- cubic InP [F-43m], Ni_i at the In-terminated core of the 90° Shockley partial, Burgers vector 1/6⟨112⟩, line along ⟨110⟩, glide plane (111), core structure: glide set, with the double-period reconstruction, one defect per 16.7 Å of line: DFT (r2SCAN) (remark: not checked against measurements) ε(+1/0) − E_VBM in the bulk 0.49 eV
- cubic AlAs [F-43m], substitutional C on the As site at the Al-core 90° Shockley partial, Burgers vector 1/6⟨112⟩, line along ⟨110⟩, glide plane (111), core structure: glide set, with the double-period reconstruction, one defect per 16.1 Å of line: HSE06 on r2SCAN geometries (remark: not checked against measurements; includes the potential of a charged line, which depends on the cell) Fermi level above the bulk VBM at which the defect at the core changes between charge states +1 and 0 1.38 eV, Fermi level above the bulk VBM at which the defect at the core changes between charge states 0 and -1 1.41 eV
- AlSb [F-43m], Au on Al's site at the Sb core of the 30° Shockley partial, Burgers vector 1/6⟨112⟩, line along ⟨110⟩, glide plane (111), core structure: glide set, with its core atoms paired along the line, one defect per 17.5 Å of line: DFT (r2SCAN) (remark: not checked against measurements; includes the potential of a charged line, which depends on the cell) Fermi level above the bulk VBM at which the defect at the core changes between charge states 0 and -1 0.48 eV
- hexagonal ZnO [P63mc], oxygen vacancy at the mixed (a+c) threading dislocation, 1/3⟨11-23⟩(1-100) slip system, dislocation line along [0001], lowest-energy core configuration found, 1 defect per 10.4 Å of dislocation length: DFT (r2SCAN) (remark: not checked against measurements) ε(+2/0) − E_VBM in the bulk 0.70 eV
- hexagonal SiC [P63mc], C interstitial at the C-core 90° basal Shockley partial dislocation, 4H polytype, Burgers vector 1/3⟨1-100⟩, line along ⟨11-20⟩, glide plane (0001), core structure: glide set, with the single-period reconstruction, one defect per 12.3 Å of line: DFT (r2SCAN) (remark: not checked against measurements) Fermi level above the bulk VBM at which the defect at the core changes between charge states 0 and -1 1.81 eV, ε(+2/+1) − E_VBM in the bulk 0.63 eV, ε(+1/0) − E_VBM in the bulk 1.13 eV, ε(0/-1) − E_VBM in the bulk 2.22 eV, ε(-1/-2) − E_VBM in the bulk 2.32 eV
- cubic ZnTe [F-43m], undissociated screw dislocation with interstitial Na at its core,, b = 1/2⟨110⟩, u = ⟨110⟩, minimum-energy core found, linear defect density of one per 17.3 Å: DFT (r2SCAN) (remark: not checked against measurements) Fermi level above the bulk VBM at which the defect at the core changes between charge states +2 and +1 0.27 eV, Fermi level above the bulk VBM at which the defect at the core changes between charge states +1 and -1 1.09 eV
- cubic GaSb [F-43m], substitutional O on the Sb site at the Ga-core 30° Shockley partial, Burgers vector 1/6⟨112⟩, line along ⟨110⟩, glide plane (111), core structure: glide set, with its core atoms paired along the line, one defect per 17.3 Å of line: HSE06 on r2SCAN geometries (remark: not checked against measurements; includes the potential of a charged line, which depends on the cell; an electronic state is unsure) Fermi level above the bulk VBM at which the defect at the core changes between charge states +1 and -1 0.59 eV
- cubic GaAs [F-43m], Ga-site Ge at a perfect 60° dislocation with Ga core, Burgers vector 1/2⟨110⟩, line along ⟨110⟩, glide plane (111), core structure: glide set, with a 5/7 ring and a single period, one defect per 16.0 Å of line: DFT (r2SCAN) (remark: not checked against measurements; includes the potential of a charged line, which depends on the cell) Fermi level above the bulk VBM at which the defect at the core changes between charge states +1 and -1 0.27 eV